Calculated properties

At the hybrid DFT (HSE06) level, Cu₃In₂FeS₆ (space group #5) (remark: not the ground state; doubtful: it includes the strain energy of another functional's geometry) shows a ΔH_mix relative to CuInS₂ (P4̄m2) and CuFeS₂ (P4̄m2) of -183.7 meV per atom.